- 1L-In2Se3-tet/1L-HfNBr: r²SCAN+rVV10 with HSE06 band edges (remark: this method failed a lab check: barrier for holes) hole barrier from the lower sheet into the upper -1.51 eV
- 1L-MoSTe/1L-PtTeSe: r²SCAN+rVV10 with HSE06 band edges (remark: unreliable, as it has next to no gap; this method failed a lab check: barrier for holes) hole barrier from the lower sheet into the upper -0.671 eV
- 1L-SnSe2/1L-PtSe2: r²SCAN+rVV10 with HSE06 band edges (remark: this method failed a lab check: barrier for holes) hole barrier from the lower sheet into the upper 0.678 eV
- 1L-MoTeS/1L-Mo0.5W0.5Te2: r²SCAN+rVV10 with HSE06 band edges (remark: this method failed a lab check: barrier for holes) hole barrier from the lower sheet into the upper 1.16 eV
- 1L-MoTe2/1L-WTe2: r²SCAN+rVV10 with HSE06 band edges (remark: this method failed a lab check: barrier for holes) hole barrier from the lower sheet into the upper 0.319 eV
- SiH on HfS2: r²SCAN+rVV10 with HSE06 band edges (remark: this method failed a lab check: barrier for holes) hole barrier from the lower sheet into the upper -1.35 eV
- SnSe2 on MoSi2N4: r²SCAN+rVV10 with HSE06 band edges (remark: this method failed a lab check: barrier for holes) hole barrier from the lower sheet into the upper 0.506 eV
- 1L-HfSeS/1L-HfSe2: r²SCAN+rVV10 with HSE06 band edges (remark: this method failed a lab check: barrier for holes) hole barrier from the lower sheet into the upper 0.259 eV
- 1L-WSeTe/1L-PtSSe: r²SCAN+rVV10 with HSE06 band edges (remark: this method failed a lab check: barrier for holes) hole barrier from the lower sheet into the upper -1.24 eV
- 1L-SnSe2/1L-HfNBr: r²SCAN+rVV10 with HSE06 band edges (remark: this method failed a lab check: barrier for holes) hole barrier from the lower sheet into the upper -0.484 eV
- WSSe on PtSe2: r²SCAN+rVV10 with HSE06 band edges (remark: this method failed a lab check: barrier for holes) hole barrier from the lower sheet into the upper -0.563 eV
- 1L-In2Se3-oct/1L-GaSe: r²SCAN+rVV10 with HSE06 band edges (remark: this method failed a lab check: barrier for holes) hole barrier from the lower sheet into the upper 0.440 eV
- MoO3 on ZrNCl: r²SCAN+rVV10 with HSE06 band edges (remark: unreliable, as it has next to no gap; this method failed a lab check: barrier for holes) hole barrier from the lower sheet into the upper 2.22 eV
- ZrSe2 on Mo0.25W0.75Te2: r²SCAN+rVV10 with HSE06 band edges (remark: unreliable, as it has next to no gap; this method failed a lab check: barrier for holes) hole barrier from the lower sheet into the upper 1.01 eV
- 1L-Sb2Te3/1L-GeH: r²SCAN+rVV10 with HSE06 band edges (remark: this method failed a lab check: barrier for holes) hole barrier from the lower sheet into the upper 0.0578 eV
- 1L-MoTeSe/1L-ZrSSe: r²SCAN+rVV10 with HSE06 band edges (remark: this method failed a lab check: barrier for holes) hole barrier from the lower sheet into the upper -0.504 eV
- SiH on BiBrTe: r²SCAN+rVV10 with HSE06 band edges (remark: this method failed a lab check: barrier for holes) hole barrier from the lower sheet into the upper -0.356 eV
- 1L-phosphorene/1L-MoTeS: r²SCAN+rVV10 with HSE06 band edges (remark: this method failed a lab check: barrier for holes) hole barrier from the lower sheet into the upper -0.807 eV
- 1L-GaGeTe/1L-GaSe: r²SCAN+rVV10 with HSE06 band edges (remark: this method failed a lab check: barrier for holes) hole barrier from the lower sheet into the upper -1.05 eV
- 1L-PtSeTe/1L-Mo0.25W0.75S2: r²SCAN+rVV10 with HSE06 band edges (remark: this method failed a lab check: barrier for holes) hole barrier from the lower sheet into the upper -1.06 eV
- 1L-Bi2Te2Se/1L-SnS2: r²SCAN+rVV10 with HSE06 band edges (remark: this method failed a lab check: barrier for holes) hole barrier from the lower sheet into the upper -1.64 eV
- SiH on PtTeSe: r²SCAN+rVV10 with HSE06 band edges (remark: this method failed a lab check: barrier for holes) hole barrier from the lower sheet into the upper -0.0961 eV
- 1L-WS2/1L-Mo0.75W0.25Se2: r²SCAN+rVV10 with HSE06 band edges (remark: this method failed a lab check: barrier for holes) hole barrier from the lower sheet into the upper 0.311 eV
- 1L-HfNCl/1L-MgAl2S4: r²SCAN+rVV10 with HSE06 band edges (remark: this method failed a lab check: barrier for holes) hole barrier from the lower sheet into the upper 1.54 eV
- MoSe2 on ZrS2: r²SCAN+rVV10 with HSE06 band edges (remark: this method failed a lab check: barrier for holes) hole barrier from the lower sheet into the upper -1.32 eV
- 1L-MoSTe/1L-MoTeS: r²SCAN+rVV10 with HSE06 band edges (remark: unreliable, as it has next to no gap; this method failed a lab check: barrier for holes) hole barrier from the lower sheet into the upper -1.13 eV
- SnS2 on MoTe2: r²SCAN+rVV10 with HSE06 band edges (remark: unreliable, as it has next to no gap; this method failed a lab check: barrier for holes) hole barrier from the lower sheet into the upper 2.25 eV
- 1L-Bi2Te2S/1L-ZrNBr: r²SCAN+rVV10 with HSE06 band edges (remark: this method failed a lab check: barrier for holes) hole barrier from the lower sheet into the upper -1.36 eV
- 1L-ZrSSe/1L-MoSe2: r²SCAN+rVV10 with HSE06 band edges (remark: this method failed a lab check: barrier for holes) hole barrier from the lower sheet into the upper 0.657 eV
- 1L-SiH/1L-In2Se3-tet: r²SCAN+rVV10 with HSE06 band edges (remark: this method failed a lab check: barrier for holes) hole barrier from the lower sheet into the upper 0.0354 eV
- 1L-PtTeSe/1L-PtS2: r²SCAN+rVV10 with HSE06 band edges (remark: this method failed a lab check: barrier for holes) hole barrier from the lower sheet into the upper -1.25 eV
- 1L-PtTe2/1L-PtSeTe: r²SCAN+rVV10 with HSE06 band edges (remark: this method failed a lab check: barrier for holes) hole barrier from the lower sheet into the upper -0.292 eV